First-principles data

## La<sub>3</sub>Rh<sub>4</sub>Sb<sub>4</sub> in Immm, orthorhombic
DFT (r2SCAN) results
real part of the dielectric function at 633 nm: 4.1
ε<sub>2</sub> at 633 nm: 19

## Ca2MgRh5B2 in P4/mbm
DFT (r2SCAN) results
real part of the dielectric function at 633 nm: -1.5
ε<sub>2</sub> at 633 nm: 14